Calculated properties

Ru (10-15) GB with O segregated to interstice 2, C to the expanded substitutional site and S to the compressed substitutional site by PET-MAD (a learned potential) -> grain boundary segregation energy per defect -0.803 eV, γ_GB 0.512 J m⁻², volume expansion per unit boundary area 0.967 angstrom
(10-12) GB in ruthenium missing its loosely packed atom by PET-MAD (a learned potential) -> grain boundary segregation energy per defect 0.12 eV, volume expansion per unit boundary area 0.868 angstrom
Mo Σ13(510) grain boundary (configuration 2, spacious and tight atomic sites both vacant) by PET-MAD (a learned potential) -> grain boundary segregation energy per defect -2.62 eV, γ_GB 2.05 J m⁻², volume expansion per unit boundary area 0.231 angstrom
a Σ17(530) grain boundary in Cu with S in hole 1 and S for its roomy atom by PET-MAD (a learned potential) -> grain boundary segregation energy per defect -0.576 eV, volume expansion per unit boundary area 1.06 angstrom
Σ3(112) grain boundary in Ir with S at interstitial sites 1 and 3 by PET-MAD (a learned potential) -> grain boundary segregation energy per defect -1.12 eV, volume expansion per unit boundary area 1.98 angstrom
Σ7 twist (111) grain boundary in Cu with C in hole 1 and C for its roomy atom by PET-MAD (a learned potential) -> grain boundary segregation energy per defect -0.805 eV, γ_GB -0.296 J m⁻², volume expansion per unit boundary area 0.399 angstrom
Ru(20-21) GB with S_i at site 1 and S_Ru at the small-volume site by PET-MAD (a learned potential) -> grain boundary segregation energy per defect -1.05 eV, γ_GB -0.578 J m⁻², volume expansion per unit boundary area 0.937 angstrom
Σ27(115) grain boundary in Rh with Cl in hole 1 and O in hole 3 and Si for its tight atom, in a 7-fold cell by PET-MAD (a learned potential) -> grain boundary segregation energy per defect -1.03 eV, γ_GB 0.881 J m⁻², volume expansion per unit boundary area 0.543 angstrom
Σ11(332) grain boundary in Mo with S in hole 3 and S for its tight atom by PET-MAD (a learned potential) -> grain boundary segregation energy per defect -2.34 eV, volume expansion per unit boundary area 1.12 angstrom
W Σ7(123) GB + B_i (site 1) by PET-MAD (a learned potential) -> grain boundary segregation energy per defect -3.11 eV, γ_GB -0.366 J m⁻², volume expansion per unit boundary area 0.479 angstrom
a Σ9(221) grain boundary in Cu with O in hole 1 and S for its tight atom by r²SCAN -> grain boundary segregation energy per defect -0.789 eV, γ_GB -0.452 J m⁻², volume expansion per unit boundary area 1.22 angstrom, RA product 1.165 fΩ m²
Σ3 (110) twist boundary in molybdenum with two oxygen interstitials, one at position 1 and one at position 2 by PET-MAD (a learned potential) -> grain boundary segregation energy per defect -2.23 eV, γ_GB -2.73 J m⁻², volume expansion per unit boundary area 0.632 angstrom
Ru (10-12) GB with O_i at site 2 in a 2× cell by PET-MAD (a learned potential) -> grain boundary segregation energy per defect -1.23 eV, volume expansion per unit boundary area 0.281 angstrom
O-doped Cu Σ17(410) grain boundary (spacious substitutional site) by PET-MAD (a learned potential) -> grain boundary segregation energy per defect -0.809 eV, γ_GB 0.465 J m⁻², volume expansion per unit boundary area 0.860 angstrom
Σ9(221) grain boundary in Rh with substitutional Cl at both the loose and tight sites by PET-MAD (a learned potential) -> grain boundary segregation energy per defect -1.58 eV, γ_GB -1.21 J m⁻², volume expansion per unit boundary area 1.64 angstrom
(10-11) GB in Ru interstitially doped with C at positions 2 and 3 by PET-MAD (a learned potential) -> grain boundary segregation energy per defect -0.233 eV, volume expansion per unit boundary area 0.885 angstrom